Calculated properties

IrPdSi in F-43m / SOGGA / bulk modulus B0: 241 GPa
CsGaSbH in P3m1 / SevenNet-l3i5+D3(BJ) (machine-learned potential) / bulk modulus B0: 27 GPa
Mg3Au2In in P4/mmm / MACE-MPA-0 (machine-learned potential) / bulk modulus B0: 54 GPa
InGa4N5 in R3m / PET-MAD-S 1.6+D3(BJ) (machine-learned potential) / bulk modulus B0: 179 GPa
ZrCo3Si2 in P6/mmm / HSE06 / bulk modulus B0: 224 GPa
NbAl7 in Fm-3m / PET-OMat-S (machine-learned potential) / bulk modulus B0: 88 GPa
SnPbTi2O6 in P4mm / PBEsol / bulk modulus B0: 74 GPa
Y5SbAs4 in Immm / PBEsol / bulk modulus B0: 78 GPa
NaLi2O9 in Imm2 / SevenNet-0 (machine-learned potential) (remark: doubtful: it relaxed to a cell whose proportions differ from the given one's by over 8%) / bulk modulus B0: 30 GPa
Sr2HgI4 in R-3m / rVV10 / bulk modulus B0: 13 GPa
SrGeSb2O8 in C2/m / PBEsol / bulk modulus B0: 51 GPa
Mg2ZnSSeTe in C2 / MACE-MPA-0 (machine-learned potential) / bulk modulus B0: 47 GPa
CaRh2O6 in P-31m / PBEsol / bulk modulus B0: 101 GPa
NaAuPbSe2 in P2/c / MACE-MPA-0 (machine-learned potential) / bulk modulus B0: 22 GPa
Cd2BeSeTe2 in Imm2 / r²SCAN / bulk modulus B0: 50 GPa
LiLuS2 in P-3m1 / PBEsol / bulk modulus B0: 51 GPa